crystal	space group	case	functional	remark	result
HfWO4	P21	+3% biaxial strain in the (001) plane, other dimensions held	PET-MAD-S 1.6 (machine-learned potential)	-	energy difference ΔE with respect to the unstrained lattice 29.56 meV/atom; mean in-plane stress σ∥ (positive = tensile) 13.61 GPa
YInN2	P4/mmm	-	DFT (PBE)	-	B0 151 GPa
SrFeCO2	P4/mmm	-	DFT (LDA)	-	electronic DOS in a window of about ±0.2 eV centered on the Fermi energy 0.395 states/eV per atom; spin polarization ratio near the Fermi energy -3.98 %; maximum site-projected spin moment 1.754 Bohr magnetons
ordered Al0.5In0.5N	#8	+0.75% equibiaxial strain in (001)	DFT (r2SCAN)	without LO-TO splitting	highest-frequency Γ mode without LO–TO splitting 710 cm-1
K2ClBr	R-3m	+0.5% biaxial strain in the (0001) plane	DFT (r2SCAN)	doubtful	harmonic mean of the directional hole effective masses 1.844 m_0
WMoS2Te2	-	2D form	HSE06@PBE	-	IP 5.18 eV
AgZn	P4/mmm	+1.5% shear strain between [110] and [001]	DFT (PBE)	-	electronic DOS in a window of about ±0.2 eV centered on the Fermi energy 0.253 states/eV per atom; average vF 14.11 10⁵ m/s; energy difference ΔE with respect to the unstrained lattice 0.622 meV/atom; shearing stress 0.777 GPa
ZrVC2	R-3m	-	DFT (PBE)	-	electronic DOS in a window of about ±0.2 eV centered on the Fermi energy 0.460 states/eV per atom; average vF 3.879 10⁵ m/s
PtPdGeSi	#26	-	DFT (r2SCAN)	-	electronic DOS in a window of about ±0.2 eV centered on the Fermi energy 0.246 states/eV per atom
Mn3Fe3Sn2	P4mm	-	PET-OMat-S (machine-learned potential)	-	minimum optical phonon frequency ω_min at the Γ point (imaginary modes negative) 111.1 cm-1
diniobium carbide	#166	-	PET-OMat-S (machine-learned potential)	-	volume 14.4 A^3/atom
TiSiO4	Cmmm	+1.5% biaxial strain in the (010) plane	DFT (PBE)	-	harmonic mean of the directional hole effective masses 1.879 m_0; energy difference ΔE with respect to the unstrained lattice 9.156 meV/atom; mean in-plane stress σ∥ (positive = tensile) 10.12 GPa
NaCu3OS	R3m	-	DFT (PBE)	-	volume 19.0 A^3/atom
MgZn2O3	#8	-2% axial strain in the [010] direction	DFT (PBE)	-	a-axis lattice constant 12.02 Å; cell length b 3.231 Å; c lattice constant 7.798 Å; density 4.591 g/cm³; average distance from each atom to its closest neighbor 1.989 Å; minimum distance from Zn to its nearest neighbors 1.995 Å
gallium selenide	-	2D form, strained +1.2% along both in-plane axes	DFT (PBE)	-	energy difference ΔE with respect to the unstrained lattice 1.977 meV/atom; mean in-plane stress (σxx + σyy)/2 (negative in compression) 0.981 N/m
Ba2TiVS6	#164	-1% equibiaxial strain in (0001)	DFT (PBE)	-	volume 22.2 A^3/atom